First-principles data

Hf4Nb4MgIn in No. 65 | r2SCAN meta-GGA | lowest optical phonon at the zone centre (negative if imaginary): 75.55 cm⁻¹
ordered Mg0.25Hg0.5Zn0.25S in No. 121 | r2SCAN meta-GGA (remark: without LO-TO splitting) | highest zone-center phonon: 335 cm⁻¹
Mg4Pd2GaAl in P-6m2 | SevenNet-l3i5 (machine-learned potential) | shear modulus (Hill average): 17.17 GPa | Young's modulus (Hill average): 47.57 GPa | elastic constant C11: 111.2 GPa | elastic constant C12: 82.62 GPa | elastic constant C13: 41.39 GPa | elastic constant C33: 90.09 GPa
Ba2BiNbO6 in R-3, -2% biaxial strain in the (0001) plane | HSE06+BSE | refractive index at 589 nm with excitons: 2.549
InAl2P2Sb in I-4m2, at 2 GPa | r2SCAN meta-GGA | lattice constant a: 4.093 Å | lattice constant c: 17.42 Å | density: 4.012 g/cm³ | mean distance to the nearest neighbour: 2.454 Å | shortest distance from In to its first shell of neighbours: 2.539 Å | longest distance from In to its first shell of neighbours: 2.539 Å
CuMn2SnO6 in R3 | DFT-LDA | magnetic moment: 0.70 μB per atom
HfZr2SiC4 in P3m1 | r2SCAN meta-GGA (remark: without LO-TO splitting) | highest zone-center phonon: 767 cm⁻¹
BaAl2PbO6 in No. 148 | HSE06 hybrid DFT | density: 5.579 g/cm³ | mean distance to the nearest neighbour: 2.005 Å | lattice constant a: 5.183 Å | lattice constant c: 18.98 Å | mean distance from the Al site to its 3 nearest neighbours: 1.901 Å
BaSrAlNbO6 in No. 216 | r2SCAN meta-GGA (remark: doubtful: two programs disagree under PBEsol) | mean lattice thermal conductivity at 300 K: 7.644 W/(m K) | mean lattice thermal conductivity at 300 K with a single isotope of each element: 7.664 W/(m K)
ordered Sn0.125Si0.875 in No. 146 | HSE06 hybrid DFT | volume: 19.5 Å³ per atom
Mo3Si2 in No. 127 | DFT (PBEsol) | density of states within about 0.2 eV of the Fermi level: 0.605 states/eV per atom
ZrCdCu in No. 187 | r2SCAN meta-GGA | density: 8.269 g/cm³ | mean distance to the nearest neighbour: 2.746 Å | lattice constant a: 4.615 Å | lattice constant c: 2.909 Å | mean distance from the Cd site to its 11 nearest neighbours: 2.911 Å
Cd2MnCl6 in P-31m | rVV10 (remark: doubtful) | hole mass (harmonic mean over directions): 1.734 m_e
Zn2PbSnS4 in P2/m | DFT (PBEsol) | bulk modulus: 76 GPa
ordered Ag2ZnSiSe2.5S1.5 in No. 1 | PBEsol+U (remark: doubtful: it includes the strain energy of another functional's geometry) | energy of mixing from Ag2ZnSiS4 and Ag2ZnSiSe4 in the Pc structure: -1.005 meV/atom
ordered In0.4Ga0.6As0.8Sb0.2 in No. 160, biaxially strained by +2% in the (0001) plane | r2SCAN meta-GGA | energy relative to the unstrained cell: 7.870 meV/atom | mean in-plane stress, positive in tension: 2.323 GPa
V2CP2 in No. 12 | rVV10 | volume: 11.9 Å³ per atom
Cd2SiSeS3 in P1 | DFT (PBEsol) (remark: without LO-TO splitting) | highest zone-center phonon: 506 cm⁻¹
ordered Hf0.5Ti1.5MoPt in No. 107, biaxially strained by +1.2% in the (110) plane | r²SCAN+SOC | calculated band gap: 0.00 eV
Sc2CuAgSe4 in No. 8 | HISS | calculated smallest direct gap: 2.282 eV
Ba3SrPt2I2 in Pm | HSE06 hybrid DFT | density of states within about 0.4 eV of the Fermi level: 0.404 states/eV per atom | energy of mixing from Sr2PtI and Ba2PtI in the P21/m structure: -7.998 meV/atom
Sc2TeSeH2 in P-6m2 | PET-OMat-S (machine-learned potential) | bulk modulus: 77 GPa
HfNi3Zn4 in No. 139 | MACE-MPA-0 (machine-learned potential) (remark: without LO-TO splitting) | highest zone-center phonon: 250 cm⁻¹
La5Ag in No. 123, biaxially strained by +3% in the (110) plane | r2SCAN meta-GGA | lattice constant a: 3.816 Å | lattice constant c: 14.22 Å | density: 6.444 g/cm³ | mean distance to the nearest neighbour: 3.461 Å | shortest distance from Ag to its first shell of neighbours: 3.244 Å | longest distance from Ag to its first shell of neighbours: 3.377 Å